Calculated properties

Al₄P₂AsSb (112̄0) (R3m, #160), 10.1-Å-thick slab; PBEsol+D3(BJ) (remark: doubtful: it includes the strain energy of another functional's geometry); surface energy: 0.97 J/m2
Ni2AlAs (Pmn21), (010) surface, 10.8 Å film; DFT-r2SCAN; work function: 4.15 eV
InGa2AlO6 (R3), Pb substituting for In, 1 in 4; RPBE (remark: doubtful: it includes the strain energy of another functional's geometry); substitution energy: 2.50 eV
hafnium palladium silicide (HfPdSi) (Pnma, #62), (001) surface plane, 15.2-Å-thick slab; PW91 (remark: doubtful: it includes the strain energy of another functional's geometry); surface energy: 2.41 J/m2
MgHg2Te3 (I-4m2); PBE+D3; volume: 33.9 Å³/atom
monoclinic Ga₂O₃ (001), 11.3-Å-thick slab; DFT-r2SCAN; calculated band gap: 1.78 eV; vs experimental value: bulk Ga2O3 (β, C2/m): optical gap 4.7 eV (single crystal, (001) face, UV transmission)
strontium titanium silicide (SrTiSi₂) (Pmc2₁, #26), neutral vacancy on the Sr sublattice, 32-atom simulation cell, with respect to the elemental phases; PET-OMat-S (machine-learned potential); defect formation energy: 2.05 eV
wurtzite SiC, B substituting for C, 1/18 substitution; DFT-PBE (remark: doubtful: it includes the strain energy of another functional's geometry); substitution energy: 2.18 eV
aluminum gallium nitride (Al₅GaN₆) (P3m1, #156), C substituting for N (site 6 of 6), 1/24 substitution; DFT-PBEsol (remark: doubtful: the moment doesn't fit the electron count, so bands are partly filled on this k-mesh); net spin moment of the cell: 0.750 μB; largest spin moment on one atom: 0.265 μB
CoNiSi4 (R-3m), neutral Ni-on-Si antisite (10-fold site), 24-atom cell; DFT-PBEsol; density of states within about 0.4 eV of the Fermi level: 0.351 states/eV per atom
bismuth selenide (Bi₂Se) (P3̄m1, #164), (101̄0) surface plane, 7.2-Å-thick slab; DFT-PBEsol; mean distance to the nearest neighbour: 2.854 Å; distance between the film's outermost nuclei: 7.573 Å; shortest distance between two atoms: 2.707 Å
titanium vanadium oxide (Ti₃VO₈) (Cm, #8); DFT-PBE (remark: doubtful); mean electron mass: 5.04 m_e